{"formula": "Ni9ZnAs2", "sg": "#123", "xc": "SevenNet-0 (machine-learned potential)", "remark": "without LO-TO splitting", "highest zone-center phonon frequency [cm⁻¹]": 231}
{"formula": "LiNiO6I", "sg": "#149", "xc": "PBEsol+U", "remark": "without LO-TO splitting", "highest zone-center phonon frequency [cm⁻¹]": 692}
{"formula": "MgSc2CSn", "sg": "P4/mmm", "xc": "DFT (PBEsol)", "remark": "without LO-TO splitting", "highest zone-center phonon frequency [cm⁻¹]": 604}
{"formula": "Pt2Al3", "sg": "#164", "case": "+2.4% uniaxial deformation along [0001], cell otherwise fixed", "xc": "PET-OMat-S (machine-learned potential)", "remark": "without LO-TO splitting", "highest zone-center phonon frequency [cm⁻¹]": 317}